First-principles data

A Ca-on-Ga substitution adjacent to a Mn-on-Ga substitution in gallium(III) nitride (net magnetization 3 μB (q = 0), 4 μB (q = -1)) was studied in HISS (remark: such values missed their lab check), where its reorganization energy in charge state 0, from the optimized geometry of charge state -1 equals 0.64 eV, its Huang–Rhys factor on the q = 0 potential energy surface, starting from the q = -1 structure equals 11, its effective phonon frequency ħΩ for charge state 0 in the 0/-1 configuration coordinate diagram equals 55 meV, its reorganization energy in charge state -1, from the optimized geometry of charge state 0 equals 0.79 eV, its Huang–Rhys factor on the q = -1 potential energy surface, starting from the q = 0 structure equals 13 and its effective phonon frequency ħΩ for charge state -1 in the 0/-1 configuration coordinate diagram equals 55 meV.

Nb on Mg's site in MgO (space group Fm-3m) (net spin 0 μB at charge +3 and 1 μB at charge +2) was studied in HSE06 (remark: such values missed their lab check), where its reorganization energy in charge state +3, from the optimized geometry of charge state +2 equals 1.25 eV, its Huang–Rhys factor on the q = +3 potential energy surface, starting from the q = +2 structure equals 15, its effective phonon frequency ħΩ for charge state +3 in the +3/+2 configuration coordinate diagram equals 79 meV, its reorganization energy in charge state +2, from the optimized geometry of charge state +3 equals 1.27 eV, its Huang–Rhys factor on the q = +2 potential energy surface, starting from the q = +3 structure equals 16 and its effective phonon frequency ħΩ for charge state +2 in the +3/+2 configuration coordinate diagram equals 76 meV.

S on O's site next to interstitial Li in α-quartz SiO2 (space group P3221) (net spin 0 μB at charge +1 and 1 μB at charge 0) was studied in r2SCAN (remark: a lower electronic state was found; one charge is never the lowest (negative U); the pair isn't bound at some charges; such values missed their lab check), where its reorganization energy in charge state +1, from the optimized geometry of charge state 0 equals 4.50 eV.

A substitutional Bi impurity adjacent to the Si self-interstitial in elemental silicon (total magnetic moment 1 μB for q = +2 and 0 μB for q = +1, metastable configuration at q = +2) was studied in HSE06 (remark: one charge is never the lowest (negative U); the pair isn't bound at some charges; such values missed their lab check), where its reorganization energy in charge state +2, from the optimized geometry of charge state +1 equals 0.28 eV and its reorganization energy in charge state +1, from the optimized geometry of charge state +2 equals 0.50 eV.

Mg on Sc's site in cubic Sc2O3 (space group Ia-3) (on the Sc site with 6 O neighbours at a mean 2.12 Å, net spin 1 μB at charge 0 and 0 μB at charge -1, in a metastable form at charge -1) was studied in DD-r2SCAN (remark: the same atoms are lower as another defect; from an extrapolated curve; such values missed their lab check), where its reorganization energy in charge state 0, from the optimized geometry of charge state -1 equals 1.24 eV and its Huang–Rhys factor on the q = 0 potential energy surface, starting from the q = -1 structure equals 26.

Within HISS, a missing Al atom adjacent to a missing N atom in aluminium nitride (net magnetization 0 μB (q = +2), 1 μB (q = +1)) (remark: the spin is unsure; may be a broken-symmetry spin state; such values missed their lab check) is found to have a reorganization energy in charge state +2, from the optimized geometry of charge state +1 of 0.87 eV, a Huang–Rhys factor on the q = +2 potential energy surface, starting from the q = +1 structure of 13, an effective phonon frequency ħΩ for charge state +2 in the +2/+1 configuration coordinate diagram of 59 meV, a reorganization energy in charge state +1, from the optimized geometry of charge state +2 of 0.90 eV, a Huang–Rhys factor on the q = +1 potential energy surface, starting from the q = +2 structure of 13 and an effective phonon frequency ħΩ for charge state +1 in the +2/+1 configuration coordinate diagram of 62 meV.

A C-on-O substitution adjacent to a Si-on-Hf substitution in monoclinic hafnium dioxide (space group P2$_{1}$/c) (on O bonded to 4 Hf at 2.20 Å on average, magnetization 0 μB per cell at charge +2 and 1 μB per cell at charge +1, not the lowest-energy form at charge +2) was studied in DD-r2SCAN (remark: it has rearranged away from the named sites; one charge is never the lowest (negative U); such values missed their lab check), where its reorganization energy in charge state +2, from the optimized geometry of charge state +1 equals 1.31 eV, its Huang–Rhys factor on the q = +2 potential energy surface, starting from the q = +1 structure equals 33, its effective phonon frequency ħΩ for charge state +2 in the +2/+1 configuration coordinate diagram equals 34 meV, its reorganization energy in charge state +1, from the optimized geometry of charge state +2 equals 1.30 eV, its Huang–Rhys factor on the q = +1 potential energy surface, starting from the q = +2 structure equals 35 and its effective phonon frequency ħΩ for charge state +1 in the +2/+1 configuration coordinate diagram equals 32 meV.

A C-on-Al substitution in sapphire (aluminium oxide) (total magnetic moment 0 μB for q = -1 and 1 μB for q = -2, metastable configuration at q = -1) was studied in HISS (remark: it has rearranged away from the named sites; one charge is never the lowest (negative U); such values missed their lab check), where its reorganization energy in charge state -1, from the optimized geometry of charge state -2 equals 3.06 eV and its reorganization energy in charge state -2, from the optimized geometry of charge state -1 equals 2.10 eV.